HfTa2Ir2B2 (hafnium tantalum iridium boride) (No. 65) by r²SCAN -> formation enthalpy -0.82 eV/atom
Li2NiCoO4 (lithium nickel cobalt oxide) (No. 10) by r2SCAN+U -> formation enthalpy -1.59 eV/atom
VC (vanadium carbide) (No. 194) by r²SCAN -> formation enthalpy -0.53 eV/atom [experimental value: VC (NaCl type, Fm-3m): formation enthalpy -100.9 kJ/mol]
Cs2CuCl4 (cesium copper chloride) (No. 62) by r²SCAN -> formation enthalpy -1.66 eV/atom